Relaxed structures from a DFT study of O on Ge's site at the I3 (T2) stacking fault on (0001) in Ge (P63/mmc)

They can include metastable forms, forms that only their symmetry keeps from distorting, and reference structures, such as a clean host or a free molecule. Many lattices were held, and may come from another functional. Learned potentials proposed many of the starting structures, and made any amorphous part.

A periodic cell with the fault and a point defect at one site (191 Ge and 1 O atoms), relaxed in r2SCAN:
192
Lattice="11.9986 -6.9274 0 0 13.8548 0 0 0 26.3789" pbc="T T T"
Ge 10 -3.497 0.035
Ge 3.99 -0.075 0.035
Ge 7.983 -0.044 0.027
Ge 5.996 3.433 0.036
Ge 9.998 3.416 0.014
Ge 0.003 6.87 0.032
Ge 3.993 6.873 0.032
Ge 8.011 6.883 0.027
Ge 1.997 10.336 0.022
Ge 5.997 10.345 0.013
Ge 0 13.777 0.038
Ge 2.001 3.301 0.205
Ge 9.997 -3.513 2.502
Ge 0.299 -0.021 2.482
Ge 3.702 -0.02 2.483
Ge 7.924 -0.025 2.491
Ge 11.982 -0.031 2.498
Ge 5.997 3.419 2.503
Ge 10.002 3.443 2.477
Ge 4.013 6.914 2.497
Ge 8.071 6.902 2.491
Ge 1.993 10.324 2.492
Ge 5.994 10.382 2.475
Ge 2.009 3.398 2.792
Ge 10.161 -5.834 3.289
Ge 7.992 -2.333 3.324
Ge 5.834 1.098 3.292
Ge 9.96 1.135 3.32
Ge 8.006 4.591 3.322
Ge 1.998 8.041 3.337
Ge 6.039 8.077 3.319
Ge 0.017 11.533 3.288
Ge 3.972 11.531 3.293
Ge 11.957 -2.318 3.376
Ge 4.046 4.63 3.371
O 2.083 1.892 3.881
Ge 2.012 1.424 5.675
Ge 10.002 -5.74 5.753
Ge 3.985 -2.269 5.757
Ge 8.003 -2.276 5.791
Ge 11.965 -2.238 5.833
Ge 5.998 1.188 5.755
Ge 9.991 1.209 5.788
Ge 4.036 4.692 5.829
Ge 7.998 4.651 5.789
Ge 2.001 8.113 5.803
Ge 6.009 8.137 5.787
Ge 0.015 11.587 5.752
Ge 0.05 0.081 6.503
Ge 3.959 0.078 6.515
Ge 5.993 -3.406 6.614
Ge 9.992 -3.442 6.635
Ge 7.998 0.039 6.608
Ge 11.983 0.066 6.641
Ge 6.009 3.487 6.634
Ge 10.008 3.521 6.612
Ge 4.019 6.994 6.64
Ge 8.004 6.965 6.606
Ge 2 10.431 6.615
Ge 2.003 3.622 6.69
Ge 0.031 0.053 9.015
Ge 3.972 0.051 9.023
Ge 5.994 -3.424 9.088
Ge 9.992 -3.439 9.105
Ge 7.995 0.034 9.085
Ge 11.992 0.04 9.11
Ge 2 3.522 9.143
Ge 6.005 3.489 9.104
Ge 10.004 3.503 9.087
Ge 4.007 6.969 9.11
Ge 8.004 6.961 9.083
Ge 1.999 10.421 9.087
Ge 10.017 -5.756 9.9
Ge 3.991 -2.258 9.895
Ge 7.994 -2.276 9.921
Ge 11.982 -2.269 9.939
Ge 1.999 1.196 9.915
Ge 5.982 1.173 9.902
Ge 9.99 1.194 9.924
Ge 4.014 4.659 9.939
Ge 8.003 4.652 9.92
Ge 1.999 8.115 9.93
Ge 6.008 8.122 9.924
Ge 0.006 11.599 9.893
Ge 10.008 -5.76 12.361
Ge 3.999 -2.278 12.357
Ge 7.998 -2.287 12.375
Ge 11.992 -2.284 12.388
Ge 2 1.176 12.372
Ge 5.992 1.168 12.363
Ge 9.995 1.18 12.377
Ge 4.007 4.643 12.388
Ge 8.001 4.641 12.375
Ge 2 8.105 12.38
Ge 6.005 8.107 12.377
Ge 0.002 11.577 12.356
Ge 8.008 -4.6 13.198
Ge 11.997 -4.6 13.202
Ge 1.999 -1.134 13.199
Ge 5.997 -1.137 13.205
Ge 9.993 -1.131 13.21
Ge 4 2.327 13.202
Ge 7.99 2.328 13.198
Ge 11.997 2.336 13.195
Ge 1.999 5.793 13.207
Ge 6.005 5.797 13.21
Ge 10.001 5.79 13.205
Ge 4.001 9.263 13.196
Ge 8.001 -4.616 15.68
Ge 11.997 -4.617 15.681
Ge 1.999 -1.152 15.68
Ge 5.999 -1.152 15.684
Ge 9.995 -1.149 15.686
Ge 3.999 2.31 15.681
Ge 7.995 2.312 15.681
Ge 11.997 2.314 15.678
Ge 1.999 5.775 15.683
Ge 6.001 5.778 15.687
Ge 9.998 5.776 15.684
Ge 3.999 9.241 15.678
Ge 9.999 -5.771 16.513
Ge 4 -2.308 16.51
Ge 7.999 -2.309 16.515
Ge 11.997 -2.308 16.508
Ge 1.999 1.156 16.509
Ge 5.999 1.157 16.513
Ge 9.999 1.158 16.513
Ge 4.001 4.62 16.508
Ge 7.999 4.619 16.516
Ge 2 8.082 16.51
Ge 5.999 8.085 16.513
Ge 0 11.547 16.509
Ge 7.999 -2.324 18.972
Ge 11.996 -2.323 18.962
Ge 1.997 1.141 18.964
Ge 5.996 1.144 18.968
Ge 9.998 1.139 18.97
Ge 3.997 4.605 18.962
Ge 7.995 4.604 18.972
Ge 11.995 4.603 18.962
Ge 1.998 8.062 18.968
Ge 5.996 8.066 18.97
Ge 9.998 8.072 18.968
Ge 3.998 11.531 18.962
Ge 10.004 -3.476 19.804
Ge 3.999 -0.016 19.79
Ge 7.995 -0.013 19.797
Ge 11.997 -0.022 19.804
Ge 9.997 3.447 19.794
Ge 1.998 3.452 19.788
Ge 5.991 3.451 19.804
Ge 3.998 6.906 19.804
Ge 8 6.914 19.797
Ge 11.996 6.911 19.79
Ge 1.998 10.372 19.783
Ge 5.998 10.375 19.795
Ge 10.012 -3.489 22.285
Ge 3.999 -0.029 22.263
Ge 7.995 -0.026 22.274
Ge 2 3.437 22.261
Ge 5.986 3.439 22.285
Ge 9.998 3.431 22.269
Ge 0.002 6.884 22.287
Ge 3.997 6.885 22.287
Ge 8.002 6.9 22.274
Ge 1.999 10.357 22.253
Ge 6 10.359 22.269
Ge -0.001 13.825 22.263
Ge 8 -2.34 23.099
Ge 1.998 1.131 23.083
Ge 5.991 1.127 23.111
Ge 9.998 1.119 23.105
Ge 0.018 4.574 23.148
Ge 3.98 4.575 23.147
Ge 7.997 4.587 23.099
Ge 5.998 8.047 23.104
Ge 1.998 8.05 23.102
Ge 10.003 8.054 23.11
Ge 0.004 11.511 23.088
Ge 3.993 11.512 23.088
Ge 1.993 1.069 25.543
Ge 7.997 -2.351 25.568
Ge 5.982 1.12 25.586
Ge 9.995 1.099 25.577
Ge 0.046 4.537 25.644
Ge 3.951 4.538 25.643
Ge 7.998 4.576 25.568
Ge 1.998 8.034 25.573
Ge 6 8.028 25.577
Ge 10.01 8.046 25.584
Ge 0.002 11.488 25.554
Ge 3.992 11.489 25.555

A periodic cell with the fault and a point defect at one site (191 Ge and 1 O atoms), relaxed in r2SCAN:
192
Lattice="11.9986 -6.9274 0 0 13.8548 0 0 0 26.3789" pbc="T T T"
Ge 5.972 -3.446 0.038
Ge 9.968 -3.445 0.02
Ge 7.971 0.016 0.038
Ge 11.977 0.013 0.022
Ge 5.983 3.471 0.038
Ge 9.985 3.49 0.036
Ge 3.971 6.928 0.037
Ge 7.977 6.94 0.023
Ge 1.987 10.402 0.037
Ge 3.935 0.038 0.198
Ge 0.022 0.278 2.427
Ge 1.772 3.306 2.426
Ge 9.93 -3.423 2.489
Ge 7.987 0.03 2.504
Ge 11.981 0.019 2.49
Ge 5.985 3.45 2.507
Ge 10.049 3.574 2.504
Ge 3.928 6.831 2.506
Ge 7.975 6.933 2.491
Ge 2.005 10.412 2.507
Ge 5.969 10.389 2.504
Ge 3.864 0.082 2.747
O 1.323 1.546 2.836
Ge 9.943 -5.717 3.331
Ge 7.954 -2.282 3.343
Ge 11.924 -2.289 3.331
Ge 10.006 1.221 3.327
Ge 3.89 4.454 3.321
Ge 7.986 4.63 3.333
Ge 5.947 8.044 3.327
Ge 1.982 8.089 3.333
Ge 0.088 11.724 3.321
Ge 3.99 -2.291 3.368
Ge 5.981 1.158 3.37
Ge 2.177 1.049 5.511
Ge 10.055 -5.783 5.794
Ge 8.016 -2.318 5.811
Ge 6.048 1.138 5.833
Ge 10.048 1.139 5.797
Ge 0.037 4.576 5.793
Ge 4.007 4.588 5.788
Ge 8.021 4.6 5.802
Ge 6.038 8.048 5.797
Ge 2.028 8.073 5.801
Ge 4.038 11.514 5.832
Ge 0.031 11.555 5.787
Ge 0.128 0.025 6.532
Ge 2.042 3.339 6.532
Ge 10.023 -3.476 6.624
Ge 8.051 -0.007 6.637
Ge 6.019 3.453 6.634
Ge 10.035 3.454 6.615
Ge 0.047 6.894 6.623
Ge 4.028 6.904 6.615
Ge 8.052 6.907 6.624
Ge 2.021 10.382 6.634
Ge 6.032 10.354 6.636
Ge 4.048 -0.026 6.663
Ge 0.055 0.001 9.041
Ge 2.027 3.415 9.041
Ge 10.017 -3.474 9.097
Ge 4.035 -0.019 9.132
Ge 8.031 -0.01 9.108
Ge 6.023 3.458 9.106
Ge 10.028 3.455 9.092
Ge 0.027 6.908 9.096
Ge 4.022 6.907 9.091
Ge 8.03 6.915 9.097
Ge 2.017 10.375 9.105
Ge 6.024 10.369 9.107
Ge 10.04 -5.789 9.901
Ge 8.019 -2.321 9.932
Ge 2.029 1.137 9.931
Ge 6.031 1.148 9.935
Ge 10.029 1.145 9.927
Ge 0.035 4.591 9.9
Ge 4.006 4.595 9.909
Ge 8.025 4.606 9.925
Ge 2.023 8.065 9.924
Ge 6.022 8.06 9.926
Ge 4.021 11.521 9.934
Ge 0.023 11.551 9.908
Ge 10.027 -5.785 12.363
Ge 8.017 -2.318 12.382
Ge 2.02 1.144 12.384
Ge 6.022 1.147 12.386
Ge 10.022 1.147 12.379
Ge 0.027 4.602 12.362
Ge 4.009 4.605 12.368
Ge 8.02 4.609 12.378
Ge 2.019 8.071 12.378
Ge 6.018 8.068 12.379
Ge 0.018 11.546 12.368
Ge 4.018 11.531 12.385
Ge 8.021 -4.632 13.198
Ge 2.016 -1.165 13.207
Ge 6.015 -1.163 13.21
Ge 10.021 -1.166 13.198
Ge 0.017 2.3 13.206
Ge 4.017 2.301 13.207
Ge 8.021 2.302 13.21
Ge 2.014 5.762 13.206
Ge 6.012 5.758 13.201
Ge 10.016 5.766 13.207
Ge 0.019 9.234 13.201
Ge 4.017 9.222 13.21
Ge 8.007 -4.623 15.681
Ge 6.005 -1.158 15.686
Ge 10.007 -1.159 15.681
Ge 0.006 2.305 15.685
Ge 4.007 2.306 15.686
Ge 8.008 2.307 15.686
Ge 2.005 5.769 15.686
Ge 6.004 5.767 15.682
Ge 10.005 5.769 15.686
Ge 0.007 9.234 15.683
Ge 4.006 9.23 15.686
Ge 2.005 12.695 15.686
Ge 10.004 -5.775 16.513
Ge 8.004 -2.311 16.513
Ge 2.006 1.152 16.512
Ge 6.008 1.154 16.512
Ge 10.006 1.151 16.513
Ge 0.005 4.616 16.513
Ge 4.005 4.616 16.515
Ge 8.004 4.616 16.516
Ge 2.005 8.08 16.516
Ge 6.006 8.079 16.513
Ge 0.006 11.542 16.516
Ge 4.005 11.54 16.512
Ge 7.988 -2.304 18.97
Ge 11.992 -2.305 18.966
Ge 1.994 1.157 18.966
Ge 5.995 1.158 18.965
Ge 9.991 1.157 18.969
Ge 3.995 4.62 18.969
Ge 7.991 4.62 18.971
Ge 11.994 4.619 18.969
Ge 1.994 8.086 18.97
Ge 5.992 8.086 18.969
Ge 9.991 8.084 18.966
Ge 3.994 11.546 18.965
Ge 11.991 -6.924 19.792
Ge 5.989 -3.458 19.806
Ge 9.989 -3.458 19.787
Ge 3.997 0.002 19.787
Ge 7.989 0.006 19.806
Ge 11.991 0.006 19.795
Ge 1.993 3.468 19.792
Ge 5.992 3.464 19.804
Ge 9.993 3.468 19.797
Ge 3.993 6.93 19.797
Ge 7.99 6.931 19.795
Ge 1.997 10.397 19.804
Ge 11.982 -6.918 22.265
Ge 5.976 -3.45 22.288
Ge 9.977 -3.45 22.259
Ge 3.99 0.006 22.258
Ge 7.976 0.015 22.288
Ge 11.981 0.015 22.269
Ge 1.984 3.474 22.265
Ge 5.982 3.464 22.283
Ge 9.985 3.475 22.273
Ge 3.984 6.935 22.273
Ge 7.978 6.936 22.269
Ge 1.992 10.407 22.282
Ge 9.976 -5.759 23.087
Ge 3.979 -2.282 23.138
Ge 7.978 -2.297 23.106
Ge 11.975 -2.297 23.087
Ge 1.992 1.159 23.078
Ge 5.965 1.158 23.14
Ge 9.979 1.168 23.111
Ge 3.982 4.625 23.106
Ge 7.981 4.626 23.103
Ge 11.984 4.63 23.106
Ge 1.984 8.093 23.104
Ge 5.978 8.091 23.111
Ge 1.999 1.155 25.541
Ge 9.965 -5.75 25.554
Ge 3.972 -2.258 25.627
Ge 7.969 -2.292 25.577
Ge 11.962 -2.292 25.553
Ge 5.942 1.153 25.629
Ge 9.972 1.175 25.585
Ge 3.978 4.623 25.581
Ge 7.978 4.629 25.575
Ge 11.984 4.634 25.581
Ge 1.98 8.094 25.575
Ge 5.968 8.094 25.586
Ge 11.981 -6.889 26.357
Ge 1.958 3.46 26.356

A periodic cell with the fault and a point defect at one site (191 Ge and 1 O atoms), relaxed in r2SCAN:
192
Lattice="11.9986 -6.9274 0 0 13.8548 0 0 0 26.3789" pbc="T T T"
Ge 6.022 -3.476 0.047
Ge 7.998 0.001 0.033
Ge 5.976 3.452 0.048
Ge 3.999 6.928 0.033
Ge 0 6.954 0.047
Ge 10.089 -3.553 0.052
Ge 3.876 -0.031 0.052
Ge 1.91 3.374 0.052
Ge 10.03 3.588 0.052
Ge 8.122 6.895 0.052
Ge 1.967 10.515 0.051
Ge 0.001 0.001 2.275
Ge 5.999 -3.462 2.516
Ge 10.012 -3.502 2.525
Ge 3.96 0.008 2.526
Ge 8 0.001 2.505
Ge 1.986 3.426 2.526
Ge 6 3.465 2.516
Ge 10.025 3.496 2.526
Ge 0 6.927 2.516
Ge 4 6.928 2.505
Ge 8.04 6.935 2.526
Ge 1.973 10.423 2.525
Ge 10.075 -5.817 3.346
Ge 3.993 -2.306 3.339
Ge 8.011 -2.316 3.323
Ge 1.923 1.111 3.347
Ge 5.986 1.147 3.323
Ge 9.998 1.17 3.323
Ge -0.001 4.612 3.339
Ge 3.986 4.612 3.323
Ge 8.003 4.621 3.339
Ge 1.999 8.096 3.323
Ge 6.012 8.075 3.323
Ge -0.001 11.634 3.346
Ge 10.004 -5.776 5.816
Ge 4 -2.31 5.811
Ge 8.005 -2.311 5.799
Ge 1.993 1.151 5.817
Ge 5.994 1.151 5.799
Ge 9.997 1.161 5.799
Ge 0 4.62 5.811
Ge 3.993 4.616 5.799
Ge 7.997 4.618 5.811
Ge 2 8.089 5.799
Ge 6.004 8.078 5.799
Ge 0 11.553 5.816
Ge 6.004 -3.465 6.63
Ge 10.001 -3.464 6.64
Ge 3.998 0 6.64
Ge 8 0.001 6.627
Ge 1.998 3.463 6.64
Ge 5.996 3.462 6.63
Ge 10 3.467 6.64
Ge 0.001 6.933 6.63
Ge 4 6.928 6.626
Ge 8.002 6.927 6.64
Ge 2 10.394 6.64
Ge 0 0.001 6.659
Ge 6.001 -3.465 9.106
Ge 9.999 -3.463 9.113
Ge 0 0 9.125
Ge 4 0 9.113
Ge 7.999 0 9.103
Ge 1.999 3.465 9.113
Ge 5.997 3.463 9.107
Ge 9.998 3.464 9.113
Ge 0 6.93 9.106
Ge 3.999 6.928 9.103
Ge 7.998 6.927 9.113
Ge 2 10.391 9.113
Ge 9.996 -5.772 9.943
Ge 4 -2.311 9.937
Ge 7.997 -2.308 9.935
Ge 2 1.155 9.943
Ge 6 1.154 9.935
Ge 9.997 1.153 9.935
Ge -0.001 4.621 9.937
Ge 3.999 4.62 9.935
Ge 7.996 4.617 9.937
Ge 2 8.08 9.935
Ge 5.996 8.081 9.935
Ge -0.001 11.543 9.943
Ge 9.997 -5.771 12.394
Ge 4.002 -2.309 12.39
Ge 7.998 -2.307 12.388
Ge 2.003 1.157 12.393
Ge 6.002 1.156 12.388
Ge 9.999 1.153 12.388
Ge 0.001 4.621 12.39
Ge 4.002 4.621 12.388
Ge 7.998 4.618 12.39
Ge 2.001 8.08 12.388
Ge 5.998 8.083 12.388
Ge 0.001 11.543 12.393
Ge 7.994 -4.615 13.215
Ge 2.001 -1.155 13.215
Ge 5.999 -1.153 13.219
Ge 9.997 -1.155 13.219
Ge 0 2.311 13.215
Ge 4.004 2.312 13.215
Ge 8 2.308 13.219
Ge 2.001 5.773 13.219
Ge 5.999 5.775 13.219
Ge 9.997 5.772 13.216
Ge 0 9.231 13.215
Ge 3.998 9.236 13.219
Ge 7.992 -4.614 15.691
Ge 2.002 -1.155 15.691
Ge 6 -1.153 15.696
Ge 9.997 -1.154 15.696
Ge 0 2.312 15.691
Ge 4.006 2.314 15.691
Ge 8 2.308 15.696
Ge 2.002 5.773 15.696
Ge 5.998 5.775 15.696
Ge 9.997 5.772 15.691
Ge 0 9.229 15.69
Ge 3.998 9.235 15.696
Ge 9.993 -5.768 16.506
Ge 4.002 -2.309 16.522
Ge 7.999 -2.307 16.527
Ge 2.007 1.159 16.506
Ge 6.002 1.155 16.527
Ge 9.999 1.154 16.527
Ge 0.001 4.621 16.522
Ge 4.001 4.621 16.527
Ge 7.998 4.618 16.522
Ge 2.001 8.082 16.527
Ge 5.998 8.083 16.527
Ge 0.001 11.539 16.506
Ge 9.99 -5.768 18.953
Ge 4.001 -2.31 18.975
Ge 7.998 -2.307 18.981
Ge 2.007 1.16 18.953
Ge 6 1.153 18.981
Ge 9.996 1.154 18.981
Ge -0.001 4.621 18.975
Ge 3.998 4.62 18.981
Ge 7.996 4.617 18.975
Ge 2.001 8.082 18.981
Ge 5.997 8.081 18.981
Ge -0.001 11.537 18.953
Ge 0 0.001 19.733
Ge 6.001 -3.464 19.807
Ge 10.001 -3.465 19.8
Ge 3.996 0 19.801
Ge 7.999 0.001 19.82
Ge 1.997 3.462 19.801
Ge 5.997 3.463 19.807
Ge 9.999 3.468 19.8
Ge 0 6.931 19.807
Ge 3.999 6.928 19.82
Ge 8.002 6.927 19.8
Ge 1.999 10.395 19.8
Ge 0.001 0.002 22.183
Ge 6.004 -3.464 22.282
Ge 10.003 -3.464 22.276
Ge 3.997 -0.002 22.277
Ge 8 0.002 22.301
Ge 1.996 3.464 22.277
Ge 5.996 3.463 22.281
Ge 9.999 3.47 22.276
Ge 0.001 6.933 22.281
Ge 4.001 6.929 22.301
Ge 8.003 6.926 22.276
Ge 2.001 10.397 22.276
Ge 10.027 -5.789 23.074
Ge 4.002 -2.31 23.11
Ge 8.006 -2.317 23.119
Ge 1.971 1.139 23.077
Ge 5.988 1.154 23.118
Ge 10.003 1.166 23.119
Ge -0.001 4.623 23.11
Ge 3.992 4.61 23.118
Ge 7.995 4.617 23.109
Ge 1.995 8.093 23.118
Ge 6.011 8.082 23.119
Ge 0 11.58 23.075
Ge 10.24 -5.912 25.539
Ge 1.755 1.015 25.542
Ge 11.996 4.899 25.54
O 11.995 -6.926 25.639
Ge 8.055 -2.366 25.589
Ge 4.022 -2.321 25.58
Ge 5.92 1.136 25.588
Ge 10.02 1.232 25.589
Ge 0 4.645 25.58
Ge 3.943 4.561 25.588
Ge 7.975 4.606 25.579
Ge 6.077 8.063 25.589
Ge 1.977 8.16 25.589

A periodic cell with the fault and a point defect at one site (191 Ge and 1 O atoms), relaxed in r2SCAN:
192
Lattice="11.9986 -6.9274 0 0 13.8548 0 0 0 26.3789" pbc="T T T"
Ge 10.098 -3.538 0.04
Ge 6.019 -3.446 0.026
Ge 8.041 -0.018 0.014
Ge 5.991 3.46 0.014
Ge 9.988 3.485 0.041
Ge 0.025 6.937 0.026
Ge 8.012 6.908 0.041
Ge 4.004 6.975 0.014
Ge 1.984 10.516 0.04
O 11.33 6.542 0.379
Ge 11.852 6.843 2.269
Ge 3.986 -0.006 2.433
Ge 1.987 3.456 2.433
Ge 9.994 -3.455 2.496
Ge 7.978 -0.013 2.483
Ge 11.983 -0.008 2.492
Ge 9.956 3.429 2.498
Ge 5.984 3.456 2.482
Ge 3.977 6.916 2.483
Ge 7.947 6.908 2.498
Ge 2.004 10.383 2.496
Ge 5.984 10.382 2.492
Ge 1.917 1.108 3.155
Ge 3.991 -2.299 3.316
Ge 7.98 -2.317 3.318
Ge 5.972 1.147 3.305
Ge 9.974 1.126 3.327
Ge 0.004 4.607 3.316
Ge 3.978 4.599 3.305
Ge 7.974 4.604 3.334
Ge 11.968 4.584 3.268
Ge 1.983 8.07 3.318
Ge 5.962 8.075 3.327
Ge 9.954 8.073 3.268
Ge 1.952 1.128 5.683
Ge 3.997 -2.309 5.785
Ge 7.994 -2.316 5.788
Ge 11.997 -2.311 5.785
Ge 5.985 1.148 5.777
Ge 9.987 1.145 5.795
Ge 3.987 4.61 5.777
Ge 7.984 4.61 5.799
Ge 11.986 4.629 5.756
Ge 1.991 8.081 5.788
Ge 5.985 8.077 5.795
Ge 10.001 8.066 5.756
Ge 9.998 -3.475 6.603
Ge 3.968 0.008 6.582
Ge 7.985 -0.006 6.622
Ge 11.993 -0.003 6.622
Ge 1.99 3.433 6.582
Ge 5.984 3.456 6.62
Ge 9.995 3.461 6.609
Ge 3.987 6.919 6.622
Ge 7.995 6.926 6.609
Ge 11.99 6.923 6.61
Ge 1.99 10.397 6.603
Ge 5.994 10.389 6.622
Ge 5.997 -3.463 9.096
Ge 9.998 -3.468 9.084
Ge -0.001 0 9.088
Ge 3.987 0.006 9.069
Ge 7.994 -0.001 9.095
Ge 1.999 3.45 9.069
Ge 5.996 3.462 9.094
Ge 10.002 3.464 9.087
Ge -0.001 6.925 9.096
Ge 3.996 6.924 9.095
Ge 8.001 6.93 9.087
Ge 1.996 10.393 9.084
Ge 9.999 -5.773 9.92
Ge 3.995 -2.303 9.912
Ge 8 -2.311 9.92
Ge 1.997 1.153 9.921
Ge 5.991 1.151 9.917
Ge 9.996 1.154 9.92
Ge 0.003 4.612 9.912
Ge 3.992 4.613 9.917
Ge 7.999 4.618 9.914
Ge 1.998 8.084 9.92
Ge 5.998 8.08 9.92
Ge 0 11.546 9.92
Ge 10.007 -5.768 12.375
Ge 4.007 -2.302 12.371
Ge 8.008 -2.305 12.376
Ge 2.007 1.159 12.377
Ge 6.005 1.157 12.374
Ge 10.006 1.161 12.375
Ge 0.009 4.622 12.371
Ge 4.003 4.623 12.374
Ge 8.007 4.624 12.371
Ge 2.008 8.089 12.376
Ge 6.008 8.086 12.375
Ge 0.008 11.552 12.375
Ge 8.007 -4.613 13.204
Ge 6.008 -1.152 13.209
Ge 2.008 -1.15 13.205
Ge 10.008 -1.149 13.205
Ge 0.008 2.315 13.205
Ge 4.007 2.314 13.204
Ge 8.006 2.315 13.204
Ge 2.006 5.78 13.209
Ge 6.007 5.777 13.204
Ge 10.006 5.778 13.204
Ge 0.008 9.242 13.204
Ge 4.009 9.242 13.205
Ge 8.014 -4.609 15.684
Ge 2.015 -1.146 15.684
Ge 6.015 -1.149 15.692
Ge 10.013 -1.141 15.687
Ge 0.015 2.319 15.684
Ge 4.016 2.32 15.682
Ge 8.014 2.321 15.685
Ge 2.012 5.786 15.692
Ge 6.016 5.782 15.685
Ge 10.013 5.782 15.684
Ge 0.015 9.246 15.684
Ge 4.017 9.244 15.687
Ge 10.014 -5.762 16.51
Ge 4.013 -2.303 16.518
Ge 8.021 -2.302 16.522
Ge 2.019 1.166 16.508
Ge 6.017 1.164 16.513
Ge 10.015 1.171 16.521
Ge 0.011 4.628 16.518
Ge 4.016 4.63 16.513
Ge 8.018 4.63 16.522
Ge 2.016 8.099 16.522
Ge 6.021 8.09 16.521
Ge 0.016 11.555 16.51
Ge 10.021 -5.762 18.964
Ge 4.012 -2.299 18.975
Ge 8.029 -2.303 18.982
Ge 2.026 1.171 18.959
Ge 6.024 1.166 18.967
Ge 10.022 1.177 18.981
Ge 0.014 4.626 18.974
Ge 4.02 4.636 18.967
Ge 8.026 4.635 18.983
Ge 2.019 8.107 18.982
Ge 6.029 8.093 18.981
Ge 0.019 11.562 18.964
Ge 10.026 -3.47 19.828
Ge 6.02 -3.448 19.796
Ge 0.027 0.017 19.778
Ge 4.023 0.012 19.792
Ge 8.026 0.012 19.799
Ge 2.021 3.48 19.792
Ge 6.021 3.478 19.791
Ge 10.029 3.489 19.825
Ge 0.023 6.94 19.796
Ge 4.022 6.947 19.799
Ge 8.035 6.943 19.825
Ge 2.007 10.42 19.828
Ge 0.091 0.054 22.242
Ge 10.037 -3.485 22.321
Ge 6.029 -3.445 22.269
Ge 4.029 0.016 22.263
Ge 8.04 0.017 22.275
Ge 2.027 3.483 22.263
Ge 6.017 3.475 22.262
Ge 10.042 3.512 22.315
Ge 0.03 6.945 22.269
Ge 8.061 6.943 22.315
Ge 4.033 6.956 22.275
Ge 1.999 10.437 22.321
Ge 4.03 -2.291 23.103
Ge 8.035 -2.303 23.105
Ge 2.075 1.199 23.149
Ge 6.03 1.165 23.093
Ge 10.038 1.183 23.102
Ge 0.03 4.637 23.103
Ge 4.022 4.642 23.093
Ge 8.008 4.625 23.11
Ge 2.022 8.112 23.105
Ge 6.043 8.104 23.102
Ge 10.1 -5.809 23.196
Ge 0.018 11.653 23.196
Ge 8.065 -2.361 25.572
Ge 4.031 -2.261 25.571
Ge 1.836 1.061 25.603
Ge 6.021 1.145 25.558
Ge 10.039 1.172 25.567
Ge 0.057 4.623 25.571
Ge 4.001 4.643 25.558
Ge 7.986 4.612 25.577
Ge 6.034 8.11 25.567
Ge 1.987 8.166 25.572
Ge 11.923 4.851 25.73
Ge 10.162 7.902 25.73
Ge 3.968 0.059 26.347
Ge 2.034 3.409 26.347
